{"compound": "gas-phase dissociative electron attachment e⁻ + MoPhF5 → MoPhF4 + F⁻", "method": "r²SCAN-D4//ωB97X-D3(BJ)", "remark": "not checked against measurements", "thermochemical threshold energy at 0 K [eV]": 0.17}
{"compound": "slab of Pca2_1 Hf0.5Zr0.5O2(001) in contact on both sides with the (001) surface of short-circuited rhodium electrodes", "system": "tFE = 8 cation layers, ordered alloy, Rh (FCC) strained to match the FE, single domain, abrupt metal/FE interfaces, P = 0 for cubic fluorite", "method": "LDA on r²SCAN+rVV10 geometries", "remark": "the same calculation in r2SCAN+rVV10 missed its lab check; the electrode is strained by up to 6.2%; an electrode reconstructed; includes any change in the interface's bonding", "change in the electron barrier on polarization switching (pointing away from the electrode minus toward it) [eV]": -0.37}
{"compound": "RuO_ads → Ru_ads + O_ads on RuAl(100), Al-terminated", "method": "RPBE//rev-vdW-DF2", "remark": "this method puts whole depositions too far uphill", "reaction energy (each species adsorbed separately) [eV]": -0.57}
{"compound": "Si3N4 on the polar planes of Al0.25Ga0.75N", "system": "Si atom (bonded to 4 N at 1.70 to 1.88 Å; 2.8 Å from the defect's centre; 2.2 Å into the amorphous Si3N4 from the interface at the metal face (0001) of Al0.25Ga0.75N) at an N dangling bond (backed by two Si) (charge 0; spin moment 1 μB; 3.3 Å into the amorphous Si3N4 from the interface at the metal face (0001) of Al0.25Ga0.75N) in a stack", "method": "HSE06 hybrid DFT", "remark": "one small model of the interface", "intrinsic-atomic-orbital (IAO) charge of Si (ground state) [e]": 1.48}
{"compound": "gas-phase dissociative electron attachment e⁻ + GaCl2(NMe2) → GaCl2⁻ + NMe2", "method": "B2GP-PLYP-D3(BJ)//ωB97X-D3(BJ)", "remark": "not checked against measurements", "thermochemical threshold energy at 0 K [eV]": 0.21}
{"compound": "pristine (001) facet of C54-type TiSi2", "system": "intact adsorbed CF3COOH, surface coverage 0.64 nm⁻²", "method": "r²SCAN on r²SCAN+rVV10 geometries", "remark": "the thin slab distorts; the surface is metastable, as it has a lower form", "work function with the adsorbate [eV]": 3.85}
{"compound": "tetragonal (P42/nmc) HfO2 with Lu on 12.5% of the cation sites and compensating vacancies on 3.12% of the O sites", "system": "stress-free, one quasi-random Hf28Lu4O62 cell", "method": "r²SCAN+rVV10", "mean Bader charge of Lu [e]": 2.23, "mean Bader charge of Hf [e]": 2.73, "mean Bader charge of O [e]": -1.38}
{"compound": "bare NiSi(010), in the setting Pnma, whose b is the shortest axis", "system": "F atom (in BF2; bonded to B; one of 2 alike) of reacted BF3 (split into BF2 (on Si) and F (on Si)), coverage 0.89 per nm²", "method": "r²SCAN on r²SCAN+rVV10 geometries", "remark": "the thin slab distorts; the surface is metastable, as it has a lower form; other products may be lower", "Bader charge of F (ground state) [e]": -0.85, "Bader charge of F (with the core hole, counting its charge) [e]": -0.06, "adsorbate's gain of Bader electrons with the core hole (which overstates the charge transfer)": 0.57}
{"compound": "layer of P adatoms on tetragonal MoSi2(110) with Mo/Si termination", "system": "slab cell with a surface area of 1.25 nm²", "method": "r²SCAN+rVV10//rev-vdW-DF2", "remark": "not checked against measurements; at best metastable in rev-vdW-DF2", "mean formation energy per adsorbate (16.8 per nm², against PH3(g) and H2(g)) [eV]": -0.28}
{"compound": "Gd-substituted polar orthorhombic ZrO2 with Gd on 6.25% of cation sites and 1.56% of the O sites vacant to compensate it", "system": "(111)-oriented film at -1% epitaxial strain, biaxial, one Zr30Gd2O63 special quasirandom structure, uniform switching through the t-phase", "method": "GGA-PBEsol", "remark": "the same calculation in r2SCAN+rVV10 missed its lab check; real films switch at far lower fields", "intrinsic coercive field from the path's steepest slope (forward) [MV/cm]": 7.5, "intrinsic coercive field from the path's steepest slope (backward) [MV/cm]": 5.0}
{"compound": "the reaction Ti(NH)Cl4* → Ti(NH)Cl3* + Cl* on N/Ti-terminated TiN(100)", "method": "harmonic transition-state theory on rev-vdW-DF2", "remark": "this method missed its lab check on barriers", "log10 of the forward rate constant in s⁻¹ (200 °C)": 7.4, "log10 of the forward rate constant in s⁻¹ (300 °C)": 8.4, "log10 of the forward rate constant in s⁻¹ (400 °C)": 9.0, "log10 of the backward rate constant in s⁻¹ (300 °C, per site at unit coverages)": 1.8}
{"compound": "aqueous-phase silicon–oxygen bond cleavage by F⁻ in hydrogen silsesquioxane modeled as the SiH(OSiH3)2–OSiH3 cluster", "system": "3 added explicit waters, c(etchant) = 1 mol/L, along the associative path", "method": "LC-ωPBE-D3(BJ)/SMD//B3LYP-D4", "remark": "this method missed its lab check; in ωB97M-V/SMD it lies below a neighboring minimum, so is no barrier from that side", "Gibbs energy of the first transition state relative to the separated reactants (Si-F forms, 25 °C) [kJ/mol]": 48.5}
{"compound": "Si0.5Ge0.5(100)-(2×1), with one Cl on each dimer atom", "system": "etch step (*Ge)2(*GeCl)SiCl → the surface without it + SiCl2(g) (SiCl2 leaving, with its neighbour's Cl), at the Si that starts bonded to Cl at 2.04, Ge at 2.38, Ge at 2.39 and Ge at 2.46 Å, whose 2.39 Å bond breaks, whose 2.38 Å bond breaks, whose 2.46 Å bond breaks, 1.22 nm² cell", "method": "transition-state theory on HSE06-D3(BJ)//r²SCAN+rVV10", "remark": "r2SCAN+rVV10 missed its lab check on barriers; for the first to leave a perfect terrace; one random arrangement of the alloy; the products lie above the transition state", "log10 of the rate constant of crossing the barrier in s⁻¹ (25 °C)": -48.6, "log10 of the rate constant of crossing the barrier in s⁻¹ (250 °C)": -21.4, "log10 of the rate constant of crossing the barrier in s⁻¹ (600 °C)": -6.9}
{"compound": "CH3C(O)CHC(CH2)O surface species on a NiSi2(111) slab with silicon termination", "method": "rev-vdW-DF2", "remark": "this method missed its lab check", "formation energy (against CH4(g), H2O(g) and H2(g)) [eV]": 4.33}
{"compound": "low-density a-InGaZnO4 model with ρ = 5.24 g·cm⁻³", "system": "Zn atom (bonded to 4 O at 1.97 to 2.12 Å), melt-quench model no. 6, without defects", "method": "r2SCAN meta-GGA", "remark": "such values missed their lab check; a learned potential made the glass", "quadrupole coupling C_Q of ⁶⁷Zn [MHz]": 33.4, "field-gradient asymmetry η": 0.05}
{"compound": "amorphous In-Ga-Zn oxide (In:Ga:Zn = 1:2:1)", "system": "O atom (neighbours Ga at 1.84 Å (which has 4 O), Zn at 2.06 Å (4 O), In at 2.25 Å (6 O); 2.88 Å from the defect) at interstitial H (charge 0; as H on metal; nearest metals Zn at 1.6 Å, Ga at 2.6 Å, Zn at 3.2 Å, Ga at 3.4 Å and In at 3.4 Å)", "method": "HSE06 on r²SCAN geometries", "remark": "a learned potential made the glass; the structure isn't a minimum in HSE06; this form is never the stable one in HSE06", "isotropic ¹⁷O hyperfine coupling [MHz]": -26.9, "principal ¹⁷O hyperfine value (smallest in size) [MHz]": -12.8, "principal ¹⁷O hyperfine value (middle in size) [MHz]": -13.1, "principal ¹⁷O hyperfine value (largest in size) [MHz]": -54.6}